DFT results

* aluminum arsenide (AlAs) (F-43m), in shear on (110) along [001], other stresses relaxed: r2SCAN frequency of the softest non-translational phonon mode in a small supercell under 28% shear strain (negative values denote imaginary modes) 1.88 THz
* ruthenium monosilicide (RuSi) (Pm-3m), under a constant hydrostatic pressure of 8 GPa, in tension along [111], other stresses relaxed, stress and strain counted from the hydrostatic state: r2SCAN lowest vibrational frequency of a small supercell strained 5% in tension (rigid translations removed, imaginary shown as negative) 3.35 THz, lowest vibrational frequency of a small supercell strained 7.5% in tension (rigid translations removed, imaginary shown as negative) 1.88 THz
* zirconium nitride (ZrN) (Fm-3m), under a constant hydrostatic tension of 2 GPa, in shear on (110) along [1-10], other stresses relaxed, stress and strain counted from the hydrostatic state: r2SCAN frequency of the softest non-translational phonon mode in a small supercell under 10.5% shear strain (negative values denote imaginary modes) 2.17 THz